formula	symmetry	case	functional	result
(100)-oriented WAg surface	No. 67	d_slab = 7.9 Å	r²SCAN	mean distance to the nearest neighbour 2.652 Å; distance between the film's outermost nuclei 6.563 Å; shortest distance between two atoms 2.486 Å
Ti6IrGe2	No. 189	-	PBEsol	density of states within about 0.4 eV of the Fermi level 1.012 states/eV per atom
(11-20)-oriented BaPtZn surface	No. 194	d_slab = 6.6 Å	PBEsol	surface energy 0.82 J/m2
Hf5ZrC4N2	No. 12	-	PBEsol	density of states within about 0.4 eV of the Fermi level 0.172 states/eV per atom; energy of mixing from Zr3C2N and Hf3C2N in the P-3m1 structure 3.823 meV/atom
Hf2AgPdCu2	No. 139	-	optPBE-vdW	formation energy -0.31 eV/atom
Pd5Cu3	No. 65	-	r²SCAN	density of states within about 0.4 eV of the Fermi level 0.842 states/eV per atom
Ca2Ni4ZnP3	P-4m2	neutral P vacancy (5-fold site), 30-atom cell	PBEsol	density of states within about 0.4 eV of the Fermi level 0.507 states/eV per atom
La2Pt4Ga3Al	No. 115	Pt_Ga[0] (4-fold site), supercell of 30 atoms	PBEsol	density of states within about 0.4 eV of the Fermi level 0.629 states/eV per atom